r²SCAN+rVV10 gives Sn3Ba (No. 194) a bandwidth of hyperbolic dispersion of 0.43 eV, a metric chroma (C*) of 4, a L* of 81, an a* of 4, a color coordinate b* of -1 and a minimum plasma frequency over polarization directions of 2.77 eV. r²SCAN predicts that BiPdLi (No. 216) has a bandwidth of hyperbolic dispersion of 0.00 eV, a metric chroma (C*) of 39, a L* of 89, an a* of -3, a color coordinate b* of 39 and a minimum plasma frequency over polarization directions of 6.76 eV. r²SCAN+rVV10 gives ordered Ta0.5Nb0.5NCl (No. 11) a bandwidth of hyperbolic dispersion of 0.63 eV, a metric chroma (C*) of 1, a L* of 61, an a* of -1, a color coordinate b* of -1 and a solar-weighted absorptance of a planar surface of 71 %. r²SCAN+rVV10 gives In2AuCa (No. 63) a bandwidth of hyperbolic dispersion of 0.00 eV, a metric chroma (C*) of 5, a L* of 80, an a* of 1, a color coordinate b* of -5 and a minimum plasma frequency over polarization directions of 4.14 eV. r²SCAN+rVV10 gives pyrite-type PdSe2 a bandwidth of hyperbolic dispersion of 0.00 eV, a metric chroma (C*) of 6, a L* of 70, an a* of 0.00, a color coordinate b* of -6 and a minimum plasma frequency over polarization directions of 3.53 eV. r²SCAN+rVV10 gives NaSrSn (P63/mmc) a bandwidth of hyperbolic dispersion of 0.00 eV, a metric chroma (C*) of 8, a L* of 70, an a* of -3, a color coordinate b* of -7 and a minimum plasma frequency over polarization directions of 2.47 eV. r²SCAN gives ScIrSn4 (I4/mcm) a bandwidth of hyperbolic dispersion of 0.00 eV, a metric chroma (C*) of 2, a L* of 78, an a* of 1, a color coordinate b* of 1 and a minimum plasma frequency over polarization directions of 3.51 eV. r²SCAN gives NiThSi (No. 109) a bandwidth of hyperbolic dispersion of 0.00 eV, a metric chroma (C*) of 3, a L* of 77, an a* of 0.00, a color coordinate b* of 2 and a minimum plasma frequency over polarization directions of 2.65 eV. r²SCAN predicts that PbPd4As3 (No. 44) has a bandwidth of hyperbolic dispersion of 0.00 eV, a metric chroma (C*) of 5, a L* of 80, an a* of 2, a color coordinate b* of 4 and a minimum plasma frequency over polarization directions of 3.29 eV. r²SCAN+rVV10 predicts that Bi2PdBa (No. 63) has a bandwidth of hyperbolic dispersion of 0.00 eV, a metric chroma (C*) of 6, a L* of 73, an a* of 4, a color coordinate b* of 4 and a minimum plasma frequency over polarization directions of 2.18 eV. r²SCAN gives Ac2Mo3Si4 (P21/c) a bandwidth of hyperbolic dispersion of 0.00 eV, a metric chroma (C*) of 1, a L* of 75, an a* of 1, a color coordinate b* of -1 and a minimum plasma frequency over polarization directions of 1.34 eV. r²SCAN predicts that CuBe2 (Fd-3m) has a bandwidth of hyperbolic dispersion of 0.00 eV, a metric chroma (C*) of 7, a L* of 73, an a* of 7, a color coordinate b* of 1 and a minimum plasma frequency over polarization directions of 5.89 eV.